Formula & Case & Method & Remark & Result \\
\hline
the fcc Cu(111) / 7 atomic planes of Ta-terminated WC-type TaN(0001) / fcc Cu(111) junction & listed from the bottom up, matched at 4:3:4 surface cells, strained by up to 0.4%, each crystal's close-packed rows turned from the last one's by 30° then 30°, the two leads twinned & DFT (PBEsol) & the same calculation in r2SCAN missed its lab check; an idealized interface & work of adhesion (between the TaN and the upper Cu) 4.03 J/m² \\
Ge-substituted rutile TiO$_2$ (1 Ge_Ti per 8-f.u. cell) & (110) film at +2% biaxial strain, space group Cm, the ideal rutile cell's axes a ≤ b & DFT (LDA) & the same calculation in r2SCAN+rVV10 missed its lab check; functionals disagree on whether it's polar; for one orientation of the dopants; the soft mode is very sensitive to the pseudopotentials; the cell is polar, so this may be a frozen ferroelectric's response; r2SCAN+rVV10 missed a lab check of how strain shifts anatase's soft mode; undoped rutile TiO2 comes out much too soft & soft-mode frequency along a 37 cm-1; soft-mode frequency along b 37 cm-1; soft-mode frequency along c 37 cm-1; soft-mode share of the ionic permittivity along a 0.49; soft-mode share of the ionic permittivity along b 0.49; soft-mode share of the ionic permittivity along c 0.31 \\